Calculated properties

1. RuSi (space group Pm-3m), I trapped at a vacancy of Si: r²SCAN+rVV10 on rescaled r²SCAN geometries (remark: not checked against measurements; the small cell strains the interstitial, raising its energy) log₁₀ c<sub>v</sub> for 50% I trapping at 100 °C (c<sub>v</sub> in vacancies per host atom) -86.5, log₁₀ c<sub>v</sub> for 50% I trapping at 400 °C (c<sub>v</sub> in vacancies per host atom) -47.4, log₁₀ c<sub>v</sub> for 50% I trapping at 800 °C (c<sub>v</sub> in vacancies per host atom) -29.3
2. IrAl (space group Pm-3m), I trapped at a vacancy of Al: DFT-r2SCAN (remark: not checked against measurements; the real crystal is probably full of vacancies, unlike this ideal one; the small cell strains the interstitial, raising its energy) log₁₀ c<sub>v</sub> for 50% I trapping at 100 °C (c<sub>v</sub> in vacancies per host atom) -95.4, log₁₀ c<sub>v</sub> for 50% I trapping at 400 °C (c<sub>v</sub> in vacancies per host atom) -52.8, log₁₀ c<sub>v</sub> for 50% I trapping at 800 °C (c<sub>v</sub> in vacancies per host atom) -33.0
3. Pt (space group No. 225), vacancy-trapped iodine: RPBE on rescaled r²SCAN geometries (remark: not checked against measurements; run without spin, though r2SCAN would give the crystal moments; the small cell strains the interstitial, raising its energy) log₁₀ c<sub>v</sub> for 50% I trapping at 100 °C (c<sub>v</sub> in vacancies per host atom) -69.7, log₁₀ c<sub>v</sub> for 50% I trapping at 400 °C (c<sub>v</sub> in vacancies per host atom) -38.8, log₁₀ c<sub>v</sub> for 50% I trapping at 800 °C (c<sub>v</sub> in vacancies per host atom) -24.5
4. RuAl (space group No. 221), one I atom captured by the Ru monovacancy: RPBE on rescaled r²SCAN geometries (remark: not checked against measurements; the lowest interstitial has a host atom off its site, which may take a high barrier to reach; the small cell strains the interstitial, raising its energy) log₁₀ c<sub>v</sub> for 50% I trapping at 100 °C (c<sub>v</sub> in vacancies per host atom) -77.6, log₁₀ c<sub>v</sub> for 50% I trapping at 400 °C (c<sub>v</sub> in vacancies per host atom) -43.0, log₁₀ c<sub>v</sub> for 50% I trapping at 800 °C (c<sub>v</sub> in vacancies per host atom) -27.0
5. TiSi (space group No. 62), one I atom captured by the Ti monovacancy: PBEsol on rescaled r²SCAN geometries (remark: not checked against measurements; the lowest interstitial has a host atom off its site, which may take a high barrier to reach; in the undisturbed crystal it would dissolve less, bind to vacancies much more strongly and perhaps move faster; the small cell strains the interstitial, raising its energy) log₁₀ c<sub>v</sub> for 50% I trapping at 100 °C (c<sub>v</sub> in vacancies per host atom) -72.5, log₁₀ c<sub>v</sub> for 50% I trapping at 400 °C (c<sub>v</sub> in vacancies per host atom) -40.1, log₁₀ c<sub>v</sub> for 50% I trapping at 800 °C (c<sub>v</sub> in vacancies per host atom) -25.1
6. CoSi (space group No. 198), one I atom captured by the Si monovacancy: r²SCAN+rVV10 on rescaled r²SCAN geometries (remark: not checked against measurements; the small cell strains the interstitial, raising its energy) log₁₀ c<sub>v</sub> for 50% I trapping at 100 °C (c<sub>v</sub> in vacancies per host atom) -119.1, log₁₀ c<sub>v</sub> for 50% I trapping at 400 °C (c<sub>v</sub> in vacancies per host atom) -65.9, log₁₀ c<sub>v</sub> for 50% I trapping at 800 °C (c<sub>v</sub> in vacancies per host atom) -41.2